PBEsol on HSE06 geometries predicts that the model's 8 O atoms bonded to two Al and one In in the amorphous Al2O3 in a stack of bilayer of a-Al$_{2}$O$_{3}$ on top of a-In$_{3}$GaZn$_{2}$O$_{8}$ (remark: atoms' shifts narrowly missed their lab check; one small model of the interface; includes this model's interface dipole) has a mean initial-state O 1s core-level shift (CLS), referenced to the average BE inside the a-In$_{3}$GaZn$_{2}$O$_{8}$ of -0.49 eV, a min. initial-state O 1s CLS (vs. a-In$_{3}$GaZn$_{2}$O$_{8}$ interior average) of -0.91 eV and a highest O 1s core-level BE shift excluding final-state effects, referenced to the mean line inside the amorphous In$_{3}$GaZn$_{2}$O$_{8}$ of -0.14 eV.